Calculated properties

Calculations on the band of the Ge-Cl stretch of Cl bonded to Ge (one mode per cell) at the reacting site before the step H(g) + Cl* → HCl(g) (at a surface Ge atom next to Si) on Si(001)(2×1)-Cl (lateral cell size 2.4 nm²) with rev-vdW-DF2 yield an average length of the stretching bonds of 2.183 angstrom.

Calculations on the band of the Si-O stretch of OH bonded to Si (mixed with the bend of OH bonded to Si; wag of SiH2 bonded to two O; the lower in wavenumber of 2 such; one mode per cell) at the reacting site after the step O-H* + O-SiH3* → (O)2SiH2* + H2 (earlier: SiH3(NiPr2) binds at O-H and loses NiPr2 as HNiPr2) on a-SiO2 surface at a coverage of 4.1 OH/nm² (lateral cell size 1.5 nm²) with r²SCAN+rVV10 (remark: one small patch, and a learned potential made the glass; the product may have lower forms) yield an average length of the stretching bonds of 1.609 angstrom, a bond-parallel Cartesian force constant k_∥ between the two bonded atoms of 29.6 eV/Å² and a band composition (share of the assigned motion) of 31 %.